First-principles data

GGA-PBEsol predicts that ScCdInO$_{4}$ (#160) (under biaxial strain of +0.8% in the (0001) plane) has an a of 3.483 Å, a c-axis length of 27.67 Å, a mass density of 5.762 g/cc, an average nearest-neighbor distance ⟨d$_{NN}$⟩ of 2.115 Å, a d$_{min}$(In–first shell) of 2.237 Å and a maximum distance from In to its first-shell neighbors of 2.253 Å.